{"compound": "trigonal PbInAlF6", "space_group": "P312, #149", "method": "r²SCAN", "ΔHf [eV atom⁻¹]": -2.92}
{"compound": "orthorhombic PdCuAsSeS", "space_group": "Cmc21, #36", "method": "GGA-PBEsol", "V/N [Å³/atom]": 18.2}
{"compound": "monoclinic ordered Sn0.25Ge0.75S0.25Te0.25Se0.5", "space_group": "Pm, #6", "system": "46% unlike-species pairs, Pm ordering", "method": "mBEEF", "remark": "doubtful: it includes the strain energy of another functional's geometry", "total energy minus that of the Pm configuration in which 62% of pairs are unlike [meV per atom]": 12.22}
{"compound": "Ta4AuHgC2", "space_group": "P-6m2", "system": "on the lattice of Hf4AuHgC2", "method": "GGA-PBEsol", "electronic DOS in a window of about ±0.2 eV centered on the Fermi energy [states/eV per atom]": 0.482}